Crystal & Symmetry & System & Theory & Remark & Result \\
\hline
gaseous Sn(acac)2 & - & name: bis(acetylacetonato)tin & B2GP-PLYP-D3(BJ)//ωB97X-D3(BJ) & not checked against measurements & vertical ionisation energy (VIE) 8.48 eV; adiabatic ionisation energy 7.53 eV; adiabatic electron affinity E$_{ea}$ 0.27 eV; vertical electron detachment energy of the anion 0.85 eV \\
bare C54-TiSi2(001) & - & reaction Hf(NMe2)4 → Hf(NMe2)3* + NMe2* (Hf(NMe2)4 = tetrakis(dimethylamido)hafnium), 1.57 nm² cell, gas at 10 Pa & transition-state theory on rev-vdW-DF2//r2SCAN+rVV10 & this method missed its lab check on sticking probabilities; the product can fall back, so it assumes a further step that takes 1 s; the slab has a lower form & log₁₀ of the net reaction rate per surface site (s⁻¹) at 150 °C, side reactions ignored 3.0; log₁₀ of the net reaction rate per surface site (s⁻¹) at 250 °C, side reactions ignored 2.6; log₁₀ of the net reaction rate per surface site (s⁻¹) at 350 °C, side reactions ignored 2.3; log₁₀ of the net reaction rate per surface site (s⁻¹) at 450 °C, side reactions ignored 2.1 \\
As_Si at the Σ3 (111)[1-10] STGB in fluorite-structured NiSi$_2$ & - & Γ = 1/0.88 atoms/nm² & GGA-PBEsol & not checked against measurements & change in ideal work of separation per segregant atom, Rice-Wang thermodynamic model, segregant at its most favourable site on either fracture surface (negative if embrittling) -0.07 eV \\
periclase (magnesia) & - & phosphorus substitutional on oxygen, net spin moment: 1 μB for charge +2, 2 μB for charge +1 & HSE06 + one-dimensional multiphonon theory & one charge is never the lowest (negative U); a lower electronic state was found; one vibration describes it poorly; other routes probably dominate; such values missed their lab check badly, and real capture can be far faster & σ$_n$(T = 300 K) for direct multiphonon capture of an electron at a defect of charge +2 2.1e-17 cm²; σ$_n$(T = 150 K) for direct multiphonon capture of an electron at a defect of charge +2 2.5e-17 cm²; σ$_n$(T = 450 K) for direct multiphonon capture of an electron at a defect of charge +2 3.2e-17 cm²; C$_n$ (300 K, direct multiphonon capture, defect charge q = +2 before capture) 4.1e-10 cm³/s; apparent activation energy for thermally activated electron capture, from σ$_n$(T) near 300 K, capture at charge +2 0.01 eV \\
Mo (molybdenum) & No. 229 & free-standing 0.63 nm thick (100) film, 4 atomic layers thick, top surface covered by an ordered hydrogen overlayer at 10.1 atoms nm⁻² & PBEsol on rescaled r2SCAN geometries & - & DOS(E$_F$) normalised by the number of atoms in the conductor 1.10 states/(eV atom) \\
gas-phase dissociative ionization e⁻ + In(MeCp)Me2 → In(MeCp)Me + CH3⁺ + 2 e⁻ & - & - & B2GP-PLYP-D3(BJ)//ωB97X-D3(BJ) & not checked against measurements & 0 K thermochemical limit for the reaction 12.21 eV \\
hydroxylated m-HfO$_2$(-111) slab with 2.3 singly coordinated and 2.3 bridge-bonded OH groups per nm² of surface & - & surface O atom (bonded to 3 Hf, and to Hf of the adsorbate; 1.2 Å below the adsorbate-free surface's top heavy atom) beside the adsorbed product of the step O-Hf(C5H5)(NMe2)2* + H2O → O-Hf(C5H5)(NMe2)(OH)* + HNMe2 (earlier: HfCp(NMe2)3 binds at O-H and loses NMe2 as HNMe2), areal coverage of 0.76 per square nanometer & r2SCAN+rVV10 & the product may have lower forms & smallest bond length d(O–Hf) 2.18 angstrom; longest O–Hf bond length 2.29 angstrom; O–Hf(ads) bond length 2.17 angstrom \\
an isolated pair of neutral Ni and Cd atoms & - & lowest electronic state found, classical scattering by the repulsive part of the potential, by centre-of-mass energy & scalar-relativistic LDA & not checked against measurements & σ$_m$ at 100 eV 4.23 Å²; σ$_m$ at 300 eV 2.66 Å²; σ$_m$ at 1000 eV 1.44 Å²; σ$_m$ at 3000 eV 0.782 Å² \\
SiH$_4$ on α-cristobalite SiO$_2$ (101) with 4.9 CH$_3$ groups bonded to Si per square nanometre & - & molecularly adsorbed at 0.61 per nm² & r2SCAN+rVV10 & - & adsorbate charge state from Bader charge analysis (net charge, electron gain negative) 0.01 e; adsorption-induced vacuum level shift 0.04 eV \\
wurtzite aluminium nitride & - & boron–vacancy defect pair (B$_{Al}$–V$_{Al}$), most favourable atomic arrangement for each defect charge & r²SCAN & not checked against measurements & (2-/3-) defect level above the top of the valence band 2.52 eV; shift per unit pressure of the (-2/-3) defect level measured from the valence band edge, E$_T$ − E$_V$ 10 meV/GPa; rate of change with pressure of E$_C$ − E$_T$ for the (-2/-3) level 32 meV/GPa \\
gas-phase dissociation SeMe(CF3)⁻ (in loosely held pieces) → Se(CF3)⁻ + CH3 & - & - & ωB97M-V//ωB97X-D3(BJ) & not checked against measurements & D(0 K) 0.10 eV \\
BuSH adsorbed on 4H-SiC(0001), with one OH on each top Si atom & - & coverage 1.02 per nm², intact & rev-vdW-DF2//r2SCAN+rVV10 & not checked against measurements; an idealized termination & binding energy to the surface (negative if bound) -0.46 eV \\
gas-phase dissociative electron attachment e⁻ + ScH(vinyl)2 → ScH(vinyl) + C2H3⁻ & - & - & PBE0-D3(BJ)//ωB97X-D3(BJ) & not checked against measurements & 0 K thermochemical limit for the reaction 2.94 eV \\
α-gallium(III) nitride & - & sodium substitutional on gallium, charge 0, spin 1, about Cs symmetry, nucleus: N with 3 Ga at 1.87 to 1.88 Å and 1 Na at 2.18 Å, 3.64 Å from the atom with the most spin & r2SCAN on HSE06 geometries & - & e²Qq/h (¹⁴N) -1.74 MHz; atomic spin population (Voronoi partitioning) 0.106 electrons \\
3C-SiC:Bi (F-43m, [Bi] = 1.5×10²¹ cm⁻³, 3.12% of C sites) & - & regularly spaced neutral dopants, constrained to the pristine r2SCAN cell, no SO coupling & HSE06 on r2SCAN geometries & not checked against measurements & host-core-aligned shift of the conduction band minimum (CBM) with doping -0.165 eV; CBM spectral weight 96 %; projection of the CBM state onto Bi 3.7 % \\
bare W(110) surface & - & reaction HfCl4 → HfCl3* + Cl* at a full inhibitor layer of diethyl sulfide (bound by Et2S → C2H5S* + C2H5*; 2.7 per nm²), slab cell with a surface area of 1.48 nm² & optB88-vdW//r2SCAN+rVV10 & not checked against measurements; the top may be a constrained point on the way into the layer & energy of the transition state with respect to the separated reactants 0.09 eV; transition-state destabilization by the inhibitor (positive if raised), inhibited minus uninhibited surface at their respective best sites 2.54 eV \\
precursor complex in the gas-phase ligand metathesis of NbCl$_5$ with Al(C$_2$H$_5$)$_3$ giving Nb(C$_2$H$_5$)Cl$_4$ and Al(C$_2$H$_5$)$_2$Cl & - & total electron spin 0 & ωB97X-D3(BJ) & - & d(Al–Cl) for the bond formed by the reaction 2.54 angstrom; bond order (Mayer) of the Al–Cl bond formed on going from reactants to products 0.34 \\
F-loss channel forming CBr$_3$⁻ in DEA to gaseous CFBr$_3$ & - & - & PBE0-D3(BJ)//ωB97X-D3(BJ) & not checked against measurements & 0 K thermochemical limit for the reaction 2.11 eV \\
Mo_3 on monolayer h-BN & - & unreacted on the surface & r2SCAN+rVV10 & this method missed its lab check & energy of the heaped or upright form less the flat-lying form 0.52 eV \\
amorphous phase of In-Ga-Zn-O with 2:3:1 cation stoichiometry & - & O atom (bonded to 1 In and 2 Ga; 3.29 Å from the defect) at interstitial H (charge -1; as H on metal; nearest metals Zn at 1.6 Å, Ga at 1.9 Å, Zn at 2.3 Å, Ga at 2.8 Å and Ga at 3.0 Å) & r²SCAN & not checked against measurements; a learned potential made the glass; usually not the lowest form at this charge; without the cell's charged background, about 0.2 eV higher per unit of positive charge; with the core hole its sign may differ & initial-state chemical shift of the O 1s binding energy from its mean in the defect-free film -0.57 eV; initial-state chemical shift of the O 1s XPS binding energy from the same atom's defect-free value -0.26 eV \\
formation of SiH$_3$(OH) and SiF(OH)$_2$(OSiH$_3$) from HF and Si(OH)$_2$(OSiH$_3$)$_2$ in aqueous solution & - & purely implicit solvation in pure water, undissociated molecules at 1 M & r2SCAN-D4/SMD//B3LYP-D4 & checked against only a few measurements; the continuum hydrates HF too weakly & Δ$_r$G(25 °C) -29.7 kJ mol⁻¹ \\
NHN* → N$_2$* + H* on Cu(111) & - & - & optB88-vdW//rev-vdW-DF2 & the same calculation in rev-vdW-DF2 missed its lab check; the saddle is mainly another motion than the bond's breaking & activation energy from the adsorbed reactant 0.43 eV \\
w-GaN:Sc with Sc at 16.7% of cation sites & - & (0001) film, ε$_{xx}$ = ε$_{yy}$ = -3%, single SQS cell (Ga$_{40}$Sc$_8$N$_{48}$), lowest unconstrained switching pathway found, 48 f.u. switched & r2SCAN+rVV10 & - & transition-state cell volume normalised by the number of cation sites 23.20 Å3; c/a ratio at the transition state 1.734; calculated band gap (at the transition state) 2.70 eV \\
gaseous SeHCl & - & name: chlorohydridoselenium & ωB97M-V//ωB97X-D3(BJ) & - & Se 4p weight in the hole orbital created by vertical ionization 79 %; Cl 3p weight in the hole orbital created by vertical ionization 20 %; RMS radius of the orbital vacated by vertical ionization 1.6 angstrom \\
Zr$_2$Ga$_3$ & No. 43 & geometry optimized at the r²SCAN level, axis convention c < a < b & r2SCAN+SOC + Boltzmann transport with a constant relaxation time & the same calculation in r2SCAN missed its lab check on Hall coefficients for a constant mean free path & ordinary Hall effect (OHE) coefficient in a weak a-axis magnetic field at 295 K (negative for electrons) 1.79 ×10⁻¹⁰ m³/C; ordinary Hall coefficient R$_0$ at 295 K in a weak field parallel to b (negative for electron-like carriers) 0.395 ×10⁻¹⁰ m³/C; initial slope dρ_H/dB of the ordinary Hall resistivity at 295 K for B ∥ c (negative if electron-like) 5.90 ×10⁻¹⁰ m³/C; ordinary R$_H$ at 295 K (low-field limit, directional average, negative if electron-like) 2.70 ×10⁻¹⁰ m³/C \\
dissociation of Rh(cyclo[C(CHCH$_3$)CHCHCHCH])(CHD)* into Rh(CHD)* and cyclo[C(CHCH$_3$)CHCHCHCH]* on the Rh(211) surface & - & chd: 1,3-cyclohexadiene & optB88-vdW//rev-vdW-DF2 & this method puts whole depositions too far uphill & ΔE$_{rxn}$ (species adsorbed separately) -0.62 eV \\
isolated Os⁰–Au⁰ atom pair & - & energetically most favorable electronic state identified & scalar-relativistic r2SCAN & - & E$_{HOMO}$ at R = 1 Å -5.32 eV; E$_{HOMO}$ at R = 1.1 Å -5.34 eV; E$_{HOMO}$ at R = 1.2 Å -4.98 eV; E$_{HOMO}$ at R = 1.3 Å -4.60 eV; E$_{HOMO}$ at R = 1.4 Å -4.36 eV; E$_{HOMO}$ at R = 1.5 Å -4.23 eV \\
amorphous phase of In-Ga-Zn-O with 3:1:1 cation stoichiometry & - & Zn atom (bonded to 4 O at 1.91 to 2.07 Å), defect-free, melt-quenched sample 1 & r²SCAN & such values missed their lab check; a learned potential made the glass; the sign means little, as η is near 1 & ⁶⁷Zn quadrupolar coupling constant C_Q 24.8 MHz; asymmetry parameter η of the electric field gradient tensor 0.98 \\
wurtzite AlN with O on 6.25% of the anion sites and compensating vacancies on 2.08% of the cation sites & - & stress-free, Al47N45O3 cell & r2SCAN+rVV10 & this method missed its lab check & k_t² 6.8 % \\
Mg in place of Ti paired with a vacancy of O at the 180° domain wall on (100) in tetragonal BaTiO3 & - & with a and b clamped to SrTiO3, charge 0, defect at (0.5, 0.5, 0.5) and (0.5, 0.5, 0) of the non-polar parent's cell, one defect per 65 Å² of wall & r2SCAN on r2SCAN+rVV10 geometries & not checked against measurements; the defect partly reverses its neighbours & binding energy between defect and domain wall, E$_b$ > 0 for attraction 0.028 eV; absolute difference in defect energy between the two domains 0.032 eV \\
SnTa$_3$S$_6$ & No. 193 & geometry optimized at the r²SCAN level & HSE06 + Boltzmann transport with a constant mean free path & not checked against measurements & three-axis-averaged transverse orbital Δρ/ρ(0) at Bℓ = 100 T nm (ℓ the mean free path) 2.6 %; three-axis-averaged transverse orbital Δρ/ρ(0) at Bℓ = 1000 T nm (ℓ the mean free path) 53 %; three-axis-averaged longitudinal orbital magnetoresistance at Bλ = 100 T·nm 0.050 %; three-axis-averaged longitudinal orbital magnetoresistance at Bλ = 1000 T·nm 0.32 % \\
amorphous phase of In-Ga-Zn-O with 4:1:1 cation stoichiometry & - & O atom (bonded to 2 In and 1 Ga; to 2 In, 1 Ga and 1 Zn without the defect; 2.45 Å from the defect) at an O vacancy (charge +2; the missing O was bonded to 3 In and 1 Ga; nearest metals In at 2.2 Å, In at 2.3 Å, In at 2.4 Å, Ga at 2.4 Å and In at 3.1 Å) & LAK on r2SCAN geometries & such values missed their lab check; a learned potential made the glass & ¹⁷O C_Q 4.52 MHz \\